Calculated properties

CCHCHCHCC on Ir(211) was studied in rev-vdW-DF2, where its nearest-neighbour C_ads–Ir_surf distance equals 2.00 angstrom, its r$_{max}$(C–C), adsorbate-internal bonds equals 1.46 angstrom and its longest C–H bond in the adsorbed species equals 1.10 angstrom.
Within rev-vdW-DF2, CHCCHCCH adsorbed on Al/Ir-terminated IrAl(110) is found to have a nearest-neighbour C_ads–Ir_surf distance of 2.10 angstrom, a nearest-neighbour C_ads–Al_surf distance of 2.18 angstrom, a d(C–H) in the adsorbate of 1.10 angstrom and a r$_{max}$(C–C), adsorbate-internal bonds of 1.49 angstrom.